crystal	system	functional	result
HfO2 + 6.25 at.% Lu + 6.25 at.% Nb (cation basis), orthorhombic Pbca, antipolar	unstressed, disorder represented by a single Hf28Lu2Nb2O64 quasirandom cell	r2SCAN+rVV10	mean net Bader charge of Lu 2.22 e; mean net Bader charge of Hf 2.73 e; mean net Bader charge of Nb 2.89 e; mean net Bader charge of O -1.35 e
lutetium and tantalum co-doped tetragonal-phase Hf0.5Zr0.5O2 (P42/nmc), at 12.5% and 12.5% of cation sites, respectively	unstressed, disorder represented by a single Hf12Zr12Lu4Ta4O64 quasirandom cell	r2SCAN+rVV10	mean net Bader charge of Lu 2.24 e; mean net Bader charge of Hf 2.74 e; mean net Bader charge of Zr 2.70 e; mean net Bader charge of Ta 3.00 e; mean net Bader charge of O -1.35 e
tetragonal (P42/nmc) Hf0.5Zr0.5O2 with Lu on 6.25% of the cation sites and Ta on 6.25% of the cation sites	stress-free, one quasi-random Hf14Zr14Lu2Ta2O64 cell	r2SCAN+rVV10	mean net Bader charge of Lu 2.24 e; mean net Bader charge of Hf 2.74 e; mean net Bader charge of Zr 2.70 e; mean net Bader charge of Ta 3.01 e; mean net Bader charge of O -1.35 e
polar orthorhombic (Pca21) ZrO2 with Lu on 12.5% of the cation sites and compensating vacancies on 3.12% of the O sites	stress-free, one quasi-random Zr28Lu4O62 cell	r2SCAN+rVV10	mean net Bader charge of Lu 2.22 e; mean net Bader charge of Zr 2.68 e; mean net Bader charge of O -1.35 e
centrosymmetric orthorhombic (Pbcn) HfO2 with Lu dopants on 12.5% and Ta dopants on 12.5% of the metal sites	unstressed, disorder represented by a single Hf24Lu4Ta4O64 quasirandom cell	r2SCAN+rVV10	mean net Bader charge of Lu 2.23 e; mean net Bader charge of Hf 2.74 e; mean net Bader charge of Ta 3.05 e; mean net Bader charge of O -1.36 e